revPBE+D3(BJ) run on Ge2AsP (Cm), sheet, 1 layer finished: electron affinity = 3.50 eV
DFT (r2SCAN) run on ordered CdS₀.₅Se₀.₅ (P4/mmm), V_S⁰, 32-atom host supercell finished: density of states within about 0.4 eV of the Fermi level = 0.120 states/eV per atom
DFT-PBEsol run on AgCuCl₂ (P3m1) finished: calculated smallest direct gap = 0.228 eV
DFT-PBE run on Sr2HfZrO6 (P4/mmm) finished: volume = 14.4 Å³/atom
PET-OMAD-S (machine-learned potential) run on (100) La₂SnS₅ surface (Pbam), 4.0 Å thin film finished: surface energy = 0.31 J/m2
DFT-PBEsol run on (100) TiNiGe₂ surface (Pmn2₁), 3.9 Å thin film finished: mean distance to the nearest neighbour = 2.434 Å, distance between the film's outermost nuclei = 2.805 Å, shortest distance between two atoms = 2.398 Å
DFT-PBE run on YSc2InN4 (R3m), neutral N vacancy (next to 3 Sc and 3 Y), 32-atom cell finished: mean outward shift of the defect site's first shell of neighbours = 0.066 Å, largest shift of a host atom = 0.082 Å
DFT-PBEsol run on (100) RbLiS surface (P4/nmm), 8.7 Å thin film finished: calculated smallest direct gap = 2.278 eV
RPBE run on In2Ga3AlN6 (Cm) (remark: doubtful: it includes the strain energy of another functional's geometry) finished: formation energy = -0.18 eV/atom
DFT-PBE run on YLuO3 (P-3m1), (11-20) surface, 5.4 Å film finished: surface energy = 1.54 J/m2
DFT-PBEsol run on In₂AlAs₂Sb (Imm2), Ge_In (next to 4 As), 1/10 substitution (remark: doubtful) finished: substitution energy = 0.82 eV
SevenNet-l3i5 (machine-learned potential) run on Cd2STe (R3m), neutral H interstitial, 28-atom cell, from the pure elements finished: formation energy = 0.53 eV
DFT-PBE run on (110) zincblende GaN surface, 4.8 Å thin film finished: ionization energy = 5.54 eV; vs measured: GaN (P63mc): ionisation energy 7.5 eV (p-type; sum of electron affinity and band gap)
PBE+D3(BJ) run on W2Mo2SSe7 (P3m1), V substituting for W (site 2 of 2), 1 in 6 finished: substitution energy = -0.26 eV
DFT-PBEsol run on (112̄0) InBP₂ surface (R3m), 5.4 Å thin film (remark: doubtful: it includes the strain energy of another functional's geometry) finished: surface energy = 0.23 J/m2
DFT-PBEsol run on CeAl₂ (Fd3̄m), Zr_Ce, 25% Zr-doped finished: lattice constant a = 7.773 Å, mean distance from the doped site to its 16 nearest neighbours = 3.242 Å, change in volume per atom = -3.791 %